First-principles data

Q: What does RPBE//rev-vdW-DF2 give for the reaction Ru(hfac)2(CO)2* → Ru(CF3C(O)CC(CF3)O)(hfac)(CO)2* + H* on Ru(0001) precovered with 5.0 O per nm² (1.59 nm² cell, hfac: hexafluoroacetylacetonate) (remark: the barrier may be too high, as the path starts above the reactants' lowest state)?
A: The change in apparent activation energy relative to the clean surface, both measured from the gas phase is 1.73 eV.

Task: estimate the rev-vdW-DF2 result for the dissociation of adsorbed HCOOH into adsorbed CHOH and O on the Rh(211) surface precovered with 1.7 MeCp ligands per nm² (surface cell area 1.78 nm²) (remark: this method missed its lab check on clean surfaces' barriers; the layer has a lower arrangement that the search missed; the clean surface's cell may differ in width).
Answer: change in apparent activation energy relative to the clean surface, both measured from the gas phase -0.08 eV

Q: What does RPBE//rev-vdW-DF2 give for the dissociation of adsorbed CH3CH2I into adsorbed CH3CHI and H on Cl-precovered Mo(110) (8.9 Cl atoms per nm²) (surface cell area 1.12 nm²) (remark: the layer rearranges into a higher form than its reference, and a lower one may exist; the clean surface's value is doubtful; it binds differently on the clean surface)?
A: The change in apparent activation energy relative to the clean surface, both measured from the gas phase is 3.09 eV.

Q: What does r2SCAN+rVV10//rev-vdW-DF2 give for the reaction TiCl4* + H* → TiCl3* + HCl* on Si-terminated C54-TiSi2(111) precovered with 17.6 H per nm² (1.36 nm² cell) (remark: the same calculation in rev-vdW-DF2 missed its lab check on clean surfaces' barriers; the layer has a lower arrangement that the search missed; the barrier may be too high, as the path starts above the reactants' lowest state; the surface itself rearranges; the layer rearranges into a higher form than its reference, and a lower one may exist; the search may have missed a lower arrangement of the layer; may include a further rebuilding of the surface; it binds differently on the clean surface)?
A: The change in apparent activation energy relative to the clean surface, both measured from the gas phase is 1.14 eV.

Q: What does optB88-vdW//rev-vdW-DF2 give for SiH2I2(a) → SiH2I(a) + I(a) on Si-terminated Mo3Si(110) predosed to a coverage of 17.0 O atoms/nm² (surface cell area 1.35 nm²) (remark: the same calculation in rev-vdW-DF2 missed its lab check on clean surfaces' barriers; the layer has a lower arrangement that the search missed; the surface itself rearranges; counts from the reactant's rearranged layer; the top may be too high, as its layer is in a higher form than the reactant's; the search may have missed a lower arrangement of the layer; may include a further rebuilding of the surface; only an estimate, as no saddle converged; it binds differently on the clean surface)?
A: The change in apparent activation energy relative to the clean surface, both measured from the gas phase is 1.48 eV.

Q: What does rev-vdW-DF2 give for the reaction Si2Cl6* → SiCl2SiCl3* + Cl* on Si-terminated tetragonal MoSi2(112) precovered with 1.8 C6H6 per nm² (1.65 nm² cell) (remark: this method missed its lab check on clean surfaces' barriers; the clean surface's cell may differ in width; the clean surface's value is doubtful; it binds differently on the clean surface)?
A: The change in apparent activation energy relative to the clean surface, both measured from the gas phase is 0.16 eV.

Q: What does optB88-vdW//rev-vdW-DF2 give for the surface reaction H2O2(ads) → OOH(ads) + H(ads) on Cp-covered Ir(111) (1.9 Cp nm⁻²) (surface cell area 1.61 nm²) (remark: the same calculation in rev-vdW-DF2 missed its lab check on clean surfaces' barriers; the layer has a lower arrangement that the search missed; the clean surface's cell may differ in width)?
A: The change in apparent activation energy relative to the clean surface, both measured from the gas phase is -0.21 eV.

Task: estimate the RPBE//rev-vdW-DF2 result for the reaction RuCp2* → Ru(Cp)* + (Cp)* on Al-terminated RuAl(100) precovered with 14.9 Al per nm² (surface cell area 1.61 nm²) (remark: the layer is metastable; DFT didn't follow the whole path; it binds differently on the clean surface; the clean surface's value is doubtful).
Answer: change in apparent activation energy relative to the clean surface, both measured from the gas phase -1.71 eV